[PET-OMat-S (machine-learned potential)] MgZn6O7 (R3m): elastic stiffness coefficient c44 = 36.48 GPa, Hill-averaged Poisson ratio = 0.348, longitudinal sound speed in the polycrystalline material = 6.005 km s⁻¹, isotropic aggregate V_S = 2.897 km s⁻¹, Θ_D (elastic) = 419.2 K
[BEEF-vdW] HfSn2Se6 (R-3): cell volume per atom = 29.5 Å^3/atom
[LDA+SOC] Na2MgSiTe4 (I-42m): cell volume per atom = 27.2 Å^3/atom
[PBEsol+SOC] La2Ru4ZnSn3 (P-4m2): electronic density of states near the Fermi level (within about 0.2 eV) = 0.502 states/eV per atom
[DFT (r2SCAN)] ordered Mg0.5Cd0.25Zn0.25O (R-3m), at 5 GPa: relative volume change = -2.764 %
[DFT (r2SCAN)] Zn3AlO4 (I-42m): calculated energy gap = 0.00 eV
[DFT-PBEsol] ordered CsK0.5Rb0.5AgP (Pm) (remark: doubtful): static dielectric constant = 12.6
[DFT-PBEsol] GeS2 (germanium disulfide) (Fdd2), +0.8% uniaxial strain along [010]: maximum first-shell bond length around sulfur = 2.240 Å, mean transverse strain ε_trans = -0.090 %